When LaCoP in I4_1md is calculated with DFT (LDA), the density of states within about 0.2 eV of the Fermi level is 0.999 states/eV per atom. We ran AM05 on Nb2MoPt in P4/mmm and found that its volume is 16.4 Å³ per atom. When KSnH in Ama2 (-3% biaxial strain in the (001) plane, other dimensions held) is calculated with DFT (LDA), the energy relative to the unstrained cell is 8.434 meV/atom and the mean in-plane stress, positive in tension is -1.942 GPa. We ran MACE-MPA-0 (machine-learned potential) on NbMo3C2N2 in P-3m1 and found that its volume is 10.5 Å³ per atom. When CaAg2In in P4/mmm is calculated with GAM, the lowest optical phonon at the zone centre (negative if imaginary) is 72.16 cm⁻¹. We ran SevenNet-l3i5 (machine-learned potential) on HfTaNbCu in F-43m and found that its lowest optical phonon at the zone centre (negative if imaginary) is 81.58 cm⁻¹. When P2Te2S in R-3m is calculated with vdW-DF-C09 (remark: without LO-TO splitting), the top optical phonon is 337 cm⁻¹. When Ta2WSi6 in C222 is calculated with PET-MAD-S 1.6 (machine-learned potential), the energy of formation is -0.37 eV per atom. When Ru2TaNbN4 in P3m1 is calculated with rSCAN, the density of states within about 0.2 eV of the Fermi level is 0.447 states/eV per atom. We ran optB88-vdW on GaBNP in P3m1 (-2.4% biaxial strain in the (0001) plane) and found that its hole mass (harmonic mean over directions) is 0.410 m_e. When Ag2HgSbTe4 in I-42m is calculated with DFT-r2SCAN, the density of states within about 0.2 eV of the Fermi level is 0.423 states/eV per atom. When Mg2Zn3STe4 in R3m (+1.5% biaxial strain in the (11-20) plane) is calculated with DFT-r2SCAN, the static permittivity is 9.3. When ZrMoS2Te2 in P3m1 is calculated with rVV10, the energy of formation is -0.76 eV per atom. We ran SOGGA on YNbO4 in P2/c and found that its hole mass (harmonic mean over directions) is 1.733 m_e. We ran HSE06+D3(BJ) on BiAsTe in C2/m (at 1 GPa) and found that its lowest optical phonon at the zone centre (negative if imaginary) is -81.44 cm⁻¹. We ran PET-OMAD-S+D3(BJ) (machine-learned potential) on Hf3SSe5 in P31m and found that its energy of formation is -1.37 eV per atom.